Formula, System, Theory, Remark, Result
Ir(CO)₃⁻ formation by gas-phase elimination of atomic F from IrF(CO)₃⁻, -, ωB97M-V//ωB97X-D3(BJ), not checked against measurements; far from the other functionals, D(0 K) 3.64 eV
SO₂ adsorbed on silicon (100)-(2×1) terminated with one Cl per dimer atom, "coverage 0.85 per nm², intact", r2SCAN+rVV10, "not checked against measurements; at best metastable, as a reacted form is lower in r2SCAN+rVV10", ΔE_ads (negative means binding) -0.20 eV
reaction Al(CH3CH(CH2)CH3)3* + TiCpCl3* → Al(CH3CH(CH2)CH3)3Cl* + TiCpCl2* on Al-terminated γ-TiAl(110), -, r2SCAN+rVV10//rev-vdW-DF2, "the same calculation in rev-vdW-DF2 missed its lab check; the energy of spin polarization is rev-vdW-DF2's; the program warned about an electronic state; a lower minimum lies just before the saddle; only an estimate, as no saddle converged; the slab's lower magnetic state isn't used", activation energy relative to the separately adsorbed reactants 0.49 eV
gaseous In(OH), name: hydroxoindium, ωB97X-D3(BJ), -, r(In-O) 2.017 Å
"SiCl₄ adsorbed on dehydrated a-SiO₂ with strained, exposed Si sites and a free OH density of 1.4 nm⁻²", "coverage 0.69 per nm², intact", HSE06-D3//r2SCAN+rVV10, "the same calculation in r2SCAN+rVV10 missed its lab check; one small patch, and a learned potential made the glass; the surface is metastable, as it has a lower form; at best metastable, as a reacted form is lower in r2SCAN+rVV10", ΔE_ads (negative means binding) -0.71 eV
tetragonal (P42/nmc) Hf0.5Zr0.5O2 with Y on 6.25% of the cation sites and compensating vacancies on 1.56% of the O sites, "clamped to the polar phase's (001) plane at -3% biaxial strain, in its own lowest orientation, one quasi-random Hf15Zr15Y2O63 cell", r2SCAN+rVV10, -, ECN of Y 7.6; average bond length of Y 2.288 Å; ECN of Hf 6.6; average bond length of Hf 2.123 Å; ECN of Zr 6.8; average bond length of Zr 2.143 Å
gaseous AlCl(OMe)⁻, "singlet, anion of: chloro(methoxo)aluminium", ωB97X-D3(BJ), -, Hirshfeld atomic charge of Al -0.12 e; Hirshfeld atomic charge of Cl -0.44 e; net Hirshfeld charge on the methoxide ligand -0.44 e
Ir(PF₃)₃* → Ir(PF₃)₂* + PF₃* on Si-terminated IrSi(011) (b < a < c), -, RPBE//rev-vdW-DF2, the saddle has no imaginary mode on a rigid slab, activation energy from the adsorbed reactant 0.78 eV